DFT results

Formula  Space group  System  Method  Remark  Result
Mo  Im-3m  interstitial H, in the lowest form on its migration path  PBEsol  this method missed its lab check  algebraically smallest eigenvalue of Pij, the elastic dipole tensor (positive if the crystal expands) 4.7 eV; P2, elastic dipole tensor eigenvalue with P1 ≤ P2 ≤ P3 (positive for expansion) 5.2 eV; P1 (elastic dipole principal values ordered P1 ≥ P2 ≥ P3, positive for dilatation of the crystal) 5.2 eV
monoclinic ZrO2  P2_1/c, no. 14  pair made of the O self-interstitial and Si incorporated on the Zr sublattice (O_i–Si_Zr), global-minimum configuration found for each charge state  HSE06  not checked against measurements  lowest principal value of the force dipole tensor at defect charge q = -2, Fermi level at the top of the valence band (positive when it dilates the crystal) -14.2 eV; middle eigenvalue of the elastic dipole tensor, charge state -2, EF at the valence band maximum (positive for lattice expansion) -6.8 eV; highest principal component of the elastic dipole tensor, P_max (charge state -2, Fermi level at the valence band maximum, positive for expansion of the host) 9.2 eV
Si2N2O  Cmc2_1, no. 36  C incorporated on the N sublattice (C_N), global-minimum configuration found for each charge state  r2SCAN  the supercell may bias an open shell's anisotropy; not checked against measurements  lowest eigenvalue of the elastic dipole tensor in charge state 0 (positive for lattice expansion) 2.1 eV; middle principal value of the elastic dipole tensor Pij at q = 0 (positive = expands the crystal) 4.4 eV; P1 in the 0 charge state (elastic dipole principal values ordered P1 ≥ P2 ≥ P3, positive for dilatation of the crystal) 6.4 eV
Cu  Fm-3m  Al on Cu's site next to a vacancy of Cu, in the lowest form on its migration path  RPBE  a rival form or path lies close; the same calculation in PBEsol missed its lab check  algebraically smallest eigenvalue of Pij, the elastic dipole tensor (positive if the crystal expands) -1.7 eV; P2, elastic dipole tensor eigenvalue with P1 ≤ P2 ≤ P3 (positive for expansion) -1.7 eV; P1 (elastic dipole principal values ordered P1 ≥ P2 ≥ P3, positive for dilatation of the crystal) -1.2 eV
monoclinic HfO2  P2_1/c, no. 14  pair made of the O self-interstitial and Ti incorporated on the Hf sublattice (O_i–Ti_Hf), global-minimum configuration found for each charge state  HSE06  not checked against measurements  lowest principal value of the force dipole tensor at defect charge q = -2, Fermi level at the top of the valence band (positive when it dilates the crystal) -10.0 eV; middle eigenvalue of the elastic dipole tensor, charge state -2, EF at the valence band maximum (positive for lattice expansion) -6.1 eV; highest principal component of the elastic dipole tensor, P_max (charge state -2, Fermi level at the valence band maximum, positive for expansion of the host) 2.3 eV
InGaZnO4  P2/m, no. 10  pair made of N incorporated on the O sublattice and Li incorporated on the Zn sublattice (N_O–Li_Zn), ordered cations, ground-state configuration in each charge state  DD-r²SCAN  the pair may not be bound; not checked against measurements  lowest principal value of the force dipole tensor at defect charge q = -2, Fermi level at the top of the valence band (positive when it dilates the crystal) -7.4 eV; middle eigenvalue of the elastic dipole tensor, charge state -2, EF at the valence band maximum (positive for lattice expansion) 0.4 eV; highest principal component of the elastic dipole tensor, P_max (charge state -2, Fermi level at the valence band maximum, positive for expansion of the host) 4.3 eV
cubic diamond (C)  -  Ge–vacancy pair (V_C–Ge_C), global-minimum configuration found for each charge state  r2SCAN  -  lowest principal value of the force dipole tensor at defect charge q = -1, Fermi level at the top of the valence band (positive when it dilates the crystal) -15.4 eV; middle eigenvalue of the elastic dipole tensor, charge state -1, EF at the valence band maximum (positive for lattice expansion) 27.5 eV; highest principal component of the elastic dipole tensor, P_max (charge state -1, Fermi level at the valence band maximum, positive for expansion of the host) 33.7 eV
MgO  -  pair made of the H interstitial and B incorporated on the Mg sublattice (H_i–B_Mg), global-minimum configuration found for each charge state  r2SCAN  not checked against measurements  lowest principal value of the force dipole tensor at defect charge q = +2, Fermi level at the top of the valence band (positive when it dilates the crystal) 2.0 eV; middle eigenvalue of the elastic dipole tensor, charge state +2, EF at the valence band maximum (positive for lattice expansion) 6.0 eV; highest principal component of the elastic dipole tensor, P_max (charge state +2, Fermi level at the valence band maximum, positive for expansion of the host) 14.1 eV
theta-CuAl2  -  Sn incorporated on the Al sublattice (Sn_Al)  PBEsol  not checked against measurements  algebraically smallest eigenvalue of Pij, the elastic dipole tensor (positive if the crystal expands) 4.6 eV; P2, elastic dipole tensor eigenvalue with P1 ≤ P2 ≤ P3 (positive for expansion) 5.4 eV; P1 (elastic dipole principal values ordered P1 ≥ P2 ≥ P3, positive for dilatation of the crystal) 6.9 eV
Si  -  Ir substitutional (Ir_Si), global-minimum configuration found for each charge state  r2SCAN  -  lowest eigenvalue of the elastic dipole tensor in charge state 0 (positive for lattice expansion) -4.1 eV; middle principal value of the elastic dipole tensor Pij at q = 0 (positive = expands the crystal) -4.1 eV; P1 in the 0 charge state (elastic dipole principal values ordered P1 ≥ P2 ≥ P3, positive for dilatation of the crystal) 3.1 eV
α-quartz SiO2  P3_221, no. 154  Cu incorporated on the Si sublattice (Cu_Si), global-minimum configuration found for each charge state  HSE06  the supercell may bias an open shell's anisotropy; not checked against measurements  lowest principal value of the force dipole tensor at defect charge q = -1, Fermi level at the top of the valence band (positive when it dilates the crystal) -0.9 eV; middle eigenvalue of the elastic dipole tensor, charge state -1, EF at the valence band maximum (positive for lattice expansion) 0.3 eV; highest principal component of the elastic dipole tensor, P_max (charge state -1, Fermi level at the valence band maximum, positive for expansion of the host) 4.8 eV
GaAs  -  Cl interstitial (Cl_i), lowest-energy state along the hop path  PBEsol  a rival form or path lies close; the same calculation in r2SCAN missed its lab check  lowest principal value of the force dipole tensor at defect charge q = +1, Fermi level at the top of the valence band (positive when it dilates the crystal) 6.4 eV; middle eigenvalue of the elastic dipole tensor, charge state +1, EF at the valence band maximum (positive for lattice expansion) 6.4 eV; highest principal component of the elastic dipole tensor, P_max (charge state +1, Fermi level at the valence band maximum, positive for expansion of the host) 20.5 eV